Computed values

According to r²SCAN molecular dynamics, the B knock-on in BN (hexagonal BN structure, bonded to 3 N, 192-atom cell at 0 K, at r2SCAN+rVV10's lattice, kicked along [-0.54 -0.46 1 0.4], 43° from pointing at a bonded neighbour, on a line that passes 0.8 Å from the B atom 5.0 Å ahead, one trajectory after a recoil of 32.6 eV) has a time of the highest potential energy of 53.3 fs, a distance of the struck atom from its site (at the highest potential energy) of 4.20 Å, a closest B-B approach in the cell of 1.27 Å, a closest B-N approach in the cell of 1.10 Å and a closest N-N approach in the cell of 2.18 Å.
According to DD-PBE0 on HSE06 geometries, a molybdenum substitutional in cubic diamond (C) (charge -1, spin 1/2, about D2d symmetry, nucleus: C with 4 C at 1.52 to 1.55 Å, 3.93 Å from the atom with the most spin, mean of 4 alike) has an isotropic ¹³C hyperfine coupling a of 3.98 MHz, an axial ¹³C hyperfine coupling b (A∥ = a + 2b) of 0.70 MHz and a net spin on the atom (in its Voronoi cell) of 0.004 electrons.
According to RPBE, Ni at the Σ3 (112)[1-10] symmetric tilt grain boundary in fcc Rh (one solute atom per 0.71 nm²) (remark: only its sign in r2SCAN was checked against measurements) has a Rice-Wang change in the work of separation per solute atom (negative if embrittling) (solute left where the cleavage finds it) of 0.01 eV.
According to LAK on r²SCAN geometries, Mg-doped 3C-SiC (F-43m) with 3.12% of the C sites substituted (1.5×10²¹ cm⁻³) (periodic array of neutral dopants, at the undoped r2SCAN lattice, site symmetry 3m, no spin-orbit coupling) (remark: not checked against measurements; another form is close in energy, and other methods may prefer it) has a band velocity relative to the undoped band's (corrected for the array's band folding, valence band, at the level that one hole per dopant would reach) of 0.92, a spectral weight kept by the unfolded band (valence band, at the level that one hole per dopant would reach) of 72 %, a share of the band on Mg (valence band, at the level that one hole per dopant would reach) of 0.2 % and a share of the band on the replaced atom before doping (valence band, at the level that one hole per dopant would reach) of 2.3 %.
At the r2SCAN level, a Ga atom (bonded to 4 O; 3.20 Å from the defect) at an O vacancy with one H 3.9 Å away (charge -1; as H on metal; the missing O was bonded to 1 Ga and 3 Zn; the metals nearest to the vacant site are Ga at 1.6 Å, Zn at 1.6 Å, Ga at 2.0 Å, Ga at 3.2 Å and Ga at 3.3 Å) in amorphous 1:3:2 indium-gallium-zinc oxide (remark: such values missed their lab check; a learned potential made the glass; it may ionize in a larger cell; metals trap two of the electrons, and in HSE06 such forms are almost never as stable as charge +1) shows a quadrupole coupling C_Q of ⁷¹Ga of 13.0 MHz and a field-gradient asymmetry η of 0.30.
At the r2SCAN level, an O atom (bonded to 4 In; 3.65 Å from the defect) at interstitial H (charge +1; as a hydroxyl; nearest metals In at 2.4 Å, In at 2.6 Å, Ga at 2.8 Å, In at 2.8 Å and In at 3.0 Å) in amorphous In-Ga oxide (In:Ga = 3:1) (remark: such values missed their lab check; a learned potential made the glass; includes a lasting rearrangement of the glass; the sign means little, as η is near 1) shows a quadrupole coupling C_Q of ¹⁷O of -2.80 MHz and a field-gradient asymmetry η of 0.95.
At the RPBE at r²SCAN's lattice level, a nitrogen dopant on an oxygen site adjacent to a carbon dopant on an oxygen site in o-HfO2 (Pca2_1) (charge 0, at a 4-fold site of O, C1 symmetry, local vibrational mode: the only one, mainly a stretch of N-C) (remark: its lab check passed, but had no case like this) shows a harmonic wavenumber of 986 cm-1.
At the DD-r²SCAN level, a vacancy of Ga in zinc-blende GaP (F-43m) (net spin 3 μB at charge 0 and 2 μB at charge -1) (remark: the spin is unsure; such values missed their lab check) shows an emission width at 0 K (electron capture at charge 0) of 0.16 eV and an emission width at 0 K (hole capture at charge -1) of 0.14 eV.
According to DD-PBE0 on HSE06 geometries, a silicon dopant on an aluminum site adjacent to a sulfur dopant on a nitrogen site in wurtzite AlN (charge +1, spin 1/2, about Cs symmetry, nucleus: Al with 4 N at 1.87 to 1.90 Å, 4.94 Å from the atom with the most spin, mean of 2 alike) has a quadrupole coupling eQVzz/h of ²⁷Al of 1.96 MHz and a net spin on the atom (in its Voronoi cell) of 0.007 electrons.
According to harmonic transition-state theory on rev-vdW-DF2, RuF5* → RuF4* + F* on Ru/Si-terminated CsCl-type RuSi(110) with 4.1 I/nm² preadsorbed (0.97 nm² cell) (remark: this method missed its lab check on clean surfaces' barriers; the surface itself rearranges; an adsorbed state may be short-lived; it may split as it lands; the layer rearranges into a higher form than its reference, and a lower one may exist; no saddle, as the path falls straight to the products; may be too fast, as any rise to the separated fragments isn't counted) has a log10 of the forward rate constant in s⁻¹ (200 °C) of 13.0, a log10 of the forward rate constant in s⁻¹ (300 °C) of 13.1 and a log10 of the forward rate constant in s⁻¹ (400 °C) of 13.1.
At the optB88-vdW//rev-vdW-DF2 level, dissociation of adsorbed CH2N into HCN* and H* on Al-terminated Ni2Al3(10-11) (remark: the same calculation in rev-vdW-DF2 missed its lab check) shows an activation barrier from the adsorbed reactant of 1.22 eV.
According to optB88-vdW//rev-vdW-DF2, an adlayer of N(CH3)2 on Al/Cu-terminated θ-CuAl2(101) (1.41 nm² cell) (remark: not checked against measurements) has a mean formation energy per adsorbate (0.7 per nm², against CH4(g), NH3(g) and H2(g)) of 0.70 eV, a mean formation energy per adsorbate (1.4 per nm², against CH4(g), NH3(g) and H2(g)) of 0.72 eV, a mean formation energy per adsorbate (2.1 per nm², against CH4(g), NH3(g) and H2(g)) of 0.77 eV, a mean formation energy per adsorbate (2.8 per nm², against CH4(g), NH3(g) and H2(g)) of 0.80 eV, a mean formation energy per adsorbate (3.6 per nm², against CH4(g), NH3(g) and H2(g)) of 0.88 eV and a mean formation energy per adsorbate (4.3 per nm², against CH4(g), NH3(g) and H2(g)) of 0.95 eV.